BaLa2Si6 [P6/mmm]
functional: DFT (r2SCAN)
shortest Si–Si distance: 2.33 Å
d_NN(La–Si): 3.31 Å
d_NN(Ba–Si): 3.34 Å

MnBO3 [R-3]
functional: r²SCAN+U
m* of holes parallel to the (001) plane: 1.3 m_e
hole effective mass along [001]: 1.9 m_e